iron rhodium sulfide FeRhS₄ (space group P2₁/c, No. 14), (0 1 0) surface, thickness t = 11.0 Å by DFT-HSE06 (remark: doubtful: this k-mesh is coarse for a metal) → E_vac − E_CBM 4.53 eV
magnesium tin nitride MgSnN₂ (space group I-42d, No. 122), (1 1 0) surface, thickness t = 3.4 Å by DFT-HSE06 → E_vac − E_CBM 3.78 eV
Zr5BN4 (space group I4/m), neutral N vacancy, 30-atom cell, from the pure elements by OFR2 (remark: doubtful: it includes the strain energy of another functional's geometry) → E_f 3.57 eV
Cu₂AsCl(11-20) surface (space group P3m1, No. 156), thickness t = 8.3 Å by PET-OMat-S (machine-learned potential) → E_surf 0.03 J/m^2
Ba₂MgB₂O₆ (space group R-3m, No. 166) by HSE06@PBE → computed maximum bandgap in the neighbourhood of the Fermi energy 6.793 eV, computed E_LUMO − E_HOMO 6.793 eV
Ag-Cu-Al compound Ag₂CuAl (space group C2/m, No. 12) by DFT-r2SCAN → density of electronic states g(E) within roughly 0.4 eV on either side of the Fermi level 0.296 states/eV per atom
indium titanium fluoride In₂TiF₆ (space group C2/m, No. 12), S substitutional on F (site 1 of 2), 1 out of 18 by vdW-DF-C09 → max. atomic spin moment ms 0.235 μB
Hf₂Ir₂Co₂InGa (space group P-4m2, No. 115), Tl substitutional on In, 1 out of 4 by GAM → density of electronic states g(E) within roughly 0.4 eV on either side of the Fermi level 0.424 states/eV per atom, spin polarisation of the electronic states near the Fermi level 38.74 %, total spin magnetic moment of the cell 8.155 μB, max. atomic spin moment ms 1.112 μB
Ti-Sn compound Ti₂Sn (space group P6₃/mmc, No. 194), Al substitutional on Sn, 1 out of 12 by DFT-PBEsol (remark: doubtful) → substitutional energy 0.23 eV
LiLuSTe(11-20) surface (space group P3m1, No. 156), thickness t = 6.1 Å by TASK → computed band gap 2.90 eV
zinc cadmium telluride ZnCdTe₂ (space group P3m1, No. 156) by DFT-r2SCAN → length of lattice vector a 4.459 angstrom, unit-cell parameter c 22.21 angstrom
Y₄CuSeS₂ (space group P2/m, No. 10), P substitutional on Se, 1 out of 4 by HISS → density of electronic states g(E) within roughly 0.4 eV on either side of the Fermi level 0.421 states/eV per atom
Sn₂PtS₄Se₂ (space group Cm, No. 8) by GLLB-SC (remark: doubtful) → harmonic mean of the directional hole effective masses 0.643 m₀
Co-Cu-Al compound Co₂CuAl₂ (space group I4/mmm, No. 139) by DFT-r2SCAN → magnetic moment per atom 0.54 Bohr magnetons per atom
In₆GaP₄As₃ (space group Cm, No. 8), Ge substitutional on As (next to 4 In), 1 out of 9 by DFT-r2SCAN → substitutional energy 1.49 eV
Y-Au-Cu compound Y₅AuCu₄ (space group P4/mmm, No. 123) by DFT-PBEsol → bulk modulus B 80 GPa